DFT results

initially bare monoclinic HfO2(-111), after adsorbing 3.1 HBr per nm², 1.31 nm² cell by r²SCAN+rVV10 (remark: a rebuilt layer, which a real surface needn't reach) → mean Bader charge (added Br bonded to 1 Hf) -0.69 e, mean Br-Hf bond length (added Br bonded to 1 Hf) 2.724 Å
HF-dosed-and-adsorbed Si(100)(2×1)-H (one H atop each dimer atom, 2.5 HF taken up per nm²), periodic surface cell, 1.18 nm² in area by r²SCAN+rVV10 (remark: a rebuilt layer, which a real surface needn't reach) → mean Bader charge (added H bonded to 1 Si) -0.67 e, mean H-Si bond length (added H bonded to 1 Si) 1.491 Å
Al2O3 (amorphous, initially bare) after 2-for-1 substitution of F for O at 9.9 O sites per square nanometer, periodic surface cell, 1.11 nm² in area by r²SCAN+rVV10 (remark: a rebuilt layer, which a real surface needn't reach; one patch of a glass that a learned potential made; the slab may be too thin) → mean Bader charge (added F bonded to 2 Al) -0.89 e, mean F-Al bond length (added F bonded to 2 Al) 1.819 Å
AlN(10-10), with one OH on each top Al and one H on each top N, after adsorbing 8.6 HF per nm², periodic surface cell, 0.93 nm² in area by r²SCAN+rVV10 (remark: a rebuilt layer, which a real surface needn't reach; the starting surface has a lower form) → mean Bader charge (added H bonded to 1 N) 0.38 e, mean H-N bond length (added H bonded to 1 N) 1.017 Å